Computed values

Calculations on Li1 Zr3 (Pmmn, no. 59) with MS-PBEl yield a DOS near E_F (about ±0.2 eV) of 1.028 states/eV per atom. Calculations on C2 Hf1 N1 V2 (P3m1, no. 156) with TPSS (remark: doubtful: it includes the strain energy of another functional's geometry) yield a formation energy per atom of -0.9 eV per atom. With HSE, we obtain for K2 Ni1 O2 S2 Sr2 (I4/mmm, no. 139) a cell volume per atom of 20 A^3/atom. Calculations on Ca2WSeO8 (I-4) with GGA-PBEsol yield a static relative permittivity of 11. With sX-LDA, we obtain for S5 Se1 Sn2 Zr1 (P3m1, no. 156) (+1.6% isotropic strain within the (0001) plane) a computed band-gap energy of 1.3 eV. With OFR2, we obtain for Cs1 Li1 Na1 P1 (R3m, no. 160) a computed direct gap E_g,dir of 0.288 eV. Calculations on Al2 Ni1 Pt1 (P4/mmm, no. 123) ([001] axis strained uniaxially by -0.8%) with r²SCAN yield a cell volume per atom of 13 A^3/atom. With r²SCAN, we obtain for Ba2 O6 Sc1 Ta1 (P4/mmm, no. 123) a formation energy per atom of -3.5 eV per atom. Calculations on Ba2GaTaO6 (Fm-3m) with MACE-MPA-0+D3(BJ) (machine-learned potential) yield a formation energy per atom of -3.0 eV per atom. With MS-PBEl, we obtain for Ba1 Bi1 O6 P1 (P312, no. 149) (remark: doubtful) a hole effective mass m_h* harmonically averaged over directions of 5.468 m_0. With GGA-PBEsol, we obtain for As2 In2 O1 Rb2 (C2/m, no. 12) a formation energy per atom of -0.7 eV per atom. With GGA-PBEsol, we obtain for Mg1 P2 Zr1 (R-3m, no. 166) a DOS near E_F (about ±0.2 eV) of 0.191 states/eV per atom, a mean Fermi speed of 6.170 10⁵ m/s, a G_VRH of 50.20 GPa, a Hill Young's modulus E_H of 128.2 GPa, an elastic stiffness coefficient c11 of 174.4 GPa and an elastic stiffness coefficient c12 of 51.12 GPa. With HSE, we obtain for Au5 Cu1 (P4/mmm, no. 123) a computed band-gap energy of 0.0 eV. Calculations on Dy1 N3 Zr2 (P-3m1, no. 164) with PET-OMat-S (machine-learned potential) yield a G_VRH of 139.3 GPa, a Hill Young's modulus E_H of 340.9 GPa, an elastic stiffness coefficient c11 of 377.8 GPa, an elastic stiffness coefficient c12 of 107.7 GPa, an elastic stiffness coefficient c13 of 126.3 GPa and an elastic stiffness coefficient c33 of 376.4 GPa. With LDA (VWN), we obtain for hcp Al (P63/mmc) (-1.6% uniaxial strain along [0001]) a DOS near E_F (about ±0.2 eV) of 0.406 states/eV per atom and a mean Fermi speed of 15.06 10⁵ m/s. Calculations on C6 Mo1 Ti3 Zr2 (P4/mmm, no. 123) with optB86b-vdW yield a DOS near E_F (about ±0.4 eV) of 0.339 states/eV per atom.